Q: What does r2SCAN+rVV10 give for the reaction Y* + 3 F* + 3 Sn(acac)2(g) → Y(acac)3(g) + 3 SnF(acac)(g) at the added Y atom (originally bonded to 6 F) on YF3(010) surface with one added formula unit of YF3 (simulation cell with a 1.66 nm² cross-section parallel to the surface) (remark: this method missed its lab check on which materials etch)?
A: The overall reaction energy per atom removed is 1.43 eV.

Task: estimate the r2SCAN+rVV10 result for the reaction Hf* + 4 F* + 2 Sn(acac)2(g) → Hf vacancy + HfF2(acac)2(g) + 2 SnF(acac)(g) at a top Hf atom (originally bonded to 6 F) on amorphous-phase HfOF2 (simulation cell with a 1.39 nm² cross-section parallel to the surface) (remark: this method missed its lab check on which materials etch; one site of one small amorphous model).
Answer: overall reaction energy per atom removed 1.92 eV

Task: estimate the HSE06-D3(BJ)//r2SCAN+rVV10 result for the etch reaction HfF4(s) + 3 iPrOH(g) → HfF(OiPr)3(g) + 3 HF(g) of solid HfF4 in C2/c (remark: only r2SCAN+rVV10 has a lab check's verdict).
Answer: overall reaction energy per atom removed 3.42 eV

Task: estimate the HSE06-D3(BJ)//r2SCAN+rVV10 result for the reaction Co* + 2 Cl* + 2 CH3CN(g) → CoCl2(CH3CN)2(g) at the added Co atom (originally bonded to 4 Cl) on CoCl2(10-14) with one added CoCl2 unit (1.49 nm² cell) (remark: not checked against measurements).
Answer: overall reaction energy per atom removed -0.33 eV

Q: What does HSE06-D3(BJ)//r2SCAN+rVV10 give for the reaction Mg* + 2 Cl* + 2 SMe2(g) → Mg vacancy + MgCl2(SMe2)2(g) at a top Mg atom (originally bonded to 5 Cl) on MgCl2(10-14) (1.56 nm² cell) (remark: not checked against measurements)?
A: The overall reaction energy per atom removed is 1.50 eV.

Q: What does r2SCAN+rVV10 give for the reaction Sc* + 3 F* + en(g) → Sc vacancy + ScF3(en)(g) (en = ethylenediamine) at a top Sc atom (originally bonded to 5 F) on fivefold site of ScF3(100) (simulation cell with a 1.62 nm² cross-section parallel to the surface) (remark: not checked against measurements; includes a rearrangement of the surface; the vacancy's form may be peculiar to r2SCAN+rVV10)?
A: The overall reaction energy per atom removed is 3.21 eV.

Q: What does ωB97M-V//r2SCAN+rVV10 give for the etch reaction AlF3(s) + 2 CH3COOH(g) → AlF(CH3COO)2(g) + 2 HF(g) of solid AlF3 in R-3c (remark: only r2SCAN+rVV10 has a lab check's verdict)?
A: The overall reaction energy per atom removed is 2.83 eV.

Q: What does rev-vdW-DF2//r2SCAN+rVV10 give for the reaction Ga* + 3 CH3SH(g) → Ga vacancy holding 3 H + Ga(SCH3)3(g) at a top Ga atom (originally bonded to 3 O) on clean β-Ga2O3(010) surface (simulation cell with a 1.37 nm² cross-section parallel to the surface) (remark: r2SCAN+rVV10 missed its lab check on which materials etch; the surface is metastable, as it has a lower form)?
A: The overall reaction energy per atom removed is -3.12 eV.